DFT results

When Ti<sub>3</sub>Ni in #221 is calculated with PET-OMat-S (machine-learned potential) (remark: doubtful: the cell and its end members may not have kept one structure), the ΔH<sub>mix</sub> from the Fm-3m end members Ti and Ni is -122.2 meV per atom.